Computed values

When BaSr3Sn2Te6 (No. 8) is calculated with GGA-PBEsol, the average nearest-neighbor distance around Ba (CN = 6) is 3.402 angstrom and the average nearest-neighbor distance around Sr (CN = 6) is 3.306 angstrom.